DFT results

crystal	symmetry	theory	remark	energy of mixing from Ni3Al and Co3Al in the Pm-3m structure [meV/atom]
Co-Ni-Al compound Co5NiAl2	I4/mmm	PET-OMat-S (machine-learned potential)	doubtful: the cell and its end members may not have kept one structure	5.962